First-principles data

| Crystal | Symmetry | Case | Theory | Remark | Result |
|---|---|---|---|---|---|
| tetragonal Cu5SnAs (copper tin arsenide) | P4/mmm, No. 123 | Pb substituting for As, 1 in 4 | r2SCAN | - | mean distance from the doped site to its 8 nearest neighbours 2.827 Å; change in volume per atom 3.550 % |
| orthorhombic intermetallic Nb13Rh3 | Amm2, No. 38 | Pt substituting for Rh (next to 11 Nb and 3 Rh), 1 in 6 | PBEsol | - | density of states within about 0.4 eV of the Fermi level 0.831 states/eV per atom |
| orthorhombic intermetallic Sc3Ir2Co | Cmmm, No. 65 | - | PBEsol | without LO-TO splitting | top optical phonon 351 cm-1 |
| orthorhombic silica (SiO2) | Cmc21, No. 36 | neutral native O interstitial, 24-atom cell, O-rich | HSE06 | - | defect formation energy 2.02 eV |
| rhombohedral intermetallic Mg3Rh3Bi | R-3m, No. 166 | Au substituting for Bi, 1 in 4 | HSE06 | - | substitution energy -0.17 eV |
| tetragonal La2AgCu4Ge3 (lanthanum silver copper germanide) | P-4m2, No. 115 | neutral antisite Ge on the Cu sublattice (site 2 of 3), 30-atom cell, from the pure elements | PBEsol | - | defect formation energy 0.41 eV |
| orthorhombic intermetallic Zr2Zn3Ga3 | Pmmm, No. 47 | neutral Ga vacancy defect (next to 2 Ga, 6 Zn and 4 Zr), 32-atom cell | r2SCAN | - | mean outward shift of the defect site's first shell of neighbours -0.032 Å; largest shift of a host atom 0.103 Å |
| VCl2I | Amm2 | - | PBEsol+DMFT | - | largest lasting moment of a d shell in the paramagnet 1.986 μB; largest instantaneous moment of a d shell 2.316 μB |
| tetragonal VSiTe | P4/nmm, No. 129 | sheet, 3 layers | r2SCAN | - | density of states within about 0.2 eV of the Fermi level 0.564 states/eV per atom |
| monoclinic ordered Cd0.2Hg0.8Se0.4S0.6 | C2, No. 5 | - | Stillinger-Weber (force field) | - | shear modulus (Hill average) 24.44 GPa; Young's modulus (Hill average) 64.63 GPa; highest zone-centre vibration of the computed cell 348.9 cm⁻¹; energy of mixing from CdHg4Se5 and CdHg4S5 in the I-4 structure 2.179 meV/atom; Poisson's ratio (Hill average) 0.322; longitudinal speed of sound in a polycrystal 3.548 km/s |
| tetragonal RuCeAsO | P4/nmm, No. 129 | - | HSEsol | - | net moment 0.25 μB/atom |
| Nb3Ir5 | Amm2 | - | LDA | doubtful: it includes the strain energy of another functional's geometry | energy of formation -0.55 eV/atom |